Simulation summary

According to PBEsol, ordered Sr0.5Ba0.5Br (space group R-3m, no. 166) has a ΔE_f of -1.59 eV/atom. At the PBEsol level, BeHgZnTe3 (space group Imm2, no. 44) shows a cell volume per atom of 27.8 Å³ per atom. According to r²SCAN+D3(BJ), InSiS3 (space group P-31m, no. 162) has a wavenumber of the lowest-lying optical phonon at the Brillouin zone centre (negative if imaginary) of 58.48 cm^-1. According to HSE06, BeZn3Te4 (space group P-43m) (+3% biaxial strain in the (001) plane) has a computed electronic band gap of 2.40 eV. At the PBEsol level, PbSiS4 (space group I-4, no. 82) shows a C13 of 17.69 GPa, a C33 of 30.65 GPa, a C44 of 17.04 GPa, a polycrystalline Poisson's ratio ν (Hill average) of 0.248, a polycrystalline longitudinal sound velocity of 2.678 km/s and an aggregate shear-wave velocity V_S of 1.551 km/s. At the MACE-MPA-0 (machine-learned potential) level, MnCoSi4 (space group P4/mmm, no. 123) shows a ΔE_f of -0.33 eV/atom. According to optPBE-vdW, carbon subsulfide (space group Cmce, no. 64) (at 0.5 GPa) has a wavenumber of the lowest-lying optical phonon at the Brillouin zone centre (negative if imaginary) of 26.97 cm^-1. At the r2SCAN level, Nb3Mo (space group Cmcm, no. 63) shows a cell volume per atom of 17.3 Å³ per atom. According to rSCAN, CdRhPdZn (space group F-43m, no. 216) has an electronic DOS in a window of about ±0.2 eV centered on the Fermi energy of 0.216 states/eV per atom and an average electron speed at the Fermi level of 8.267 10⁵ m/s. According to PBEsol, ordered Hf0.5Zr0.5GeO4 (space group I-4m2, no. 119) (biaxially strained by +1.5% in the (100) plane) has an energy difference ΔE with respect to the unstrained lattice of 7.518 meV per atom and a mean in-plane stress (negative in compression) of 6.686 GPa. At the PBEsol level, barium aluminum tantalate (space group Fm-3m, no. 225) (+1.5% axial strain along [001] at fixed cross-section) shows an energy difference ΔE with respect to the unstrained lattice of 2.031 meV per atom and a uniaxial stress (tension positive) of 3.755 GPa. At the HSE06 level, YNi2Al (space group P4/mmm, no. 123) (remark: doubtful: it includes the strain energy of another functional's geometry) shows a ΔE_f of -0.42 eV/atom.